Computed values

* 4H-SiC (P63mc), P on Si's site next to a vacancy of Si, in its lowest form at each charge: DD-r2SCAN (remark: not checked against measurements) relaxation volume (charge -2, Fermi level at the valence band top) 1.6 Å³, relaxation volume (charge -2, Fermi level at the conduction band bottom) 0.7 Å³, slope of the formation energy with tensile biaxial strain in the (001) plane (charge -2, Fermi level at the valence band top) 35 meV/%, slope of the formation energy with tensile strain under uniaxial stress along [100] (charge -2, Fermi level at the valence band top, minimum over orientations) -10 meV/%, slope of the formation energy with tensile strain under uniaxial stress along [100] (charge -2, Fermi level at the valence band top, maximum over orientations) 28 meV/%
* ordered Hf0.5Zr0.5O2 (Pc, monoclinic), complex of substitutional Ta on the Hf site and substitutional Y on the Hf site, atomically ordered alloy, global-minimum geometry for each charge state q: DFT-r2SCAN (remark: not checked against measurements) relaxation volume (charge 0) 3.7 Å³, slope of the formation energy with tensile biaxial strain in the (001) plane (charge 0) -68 meV/%, slope of the formation energy with tensile strain under uniaxial stress along [100] (charge 0) -22 meV/%